DFT results

Formula  Space group  Case  Functional  Remark  Result
HfSiO₄  No. 141  manganese-for-hafnium substitution, overall spin moment 5 μB when the defect charge is +2, 4 μB when it is +1  DD-r2SCAN  the spin is unsure  transition level above valence band (+2/+1) 0.94 eV; transition level below conduction band (+2/+1) 7.64 eV
ordered Mg₀.₇₅Cd₀.₂₅Te  No. 215  fluorine-for-tellurium substitution, alloy with ordered site occupancies  r2SCAN+rVV10 with HSE06 band edges  spin-orbit coupling matters here, and is left out; the host's gap may be too narrow; this method missed its lab check  transition level above valence band (+1/-1) 1.83 eV; transition level below conduction band (+1/-1) 0.92 eV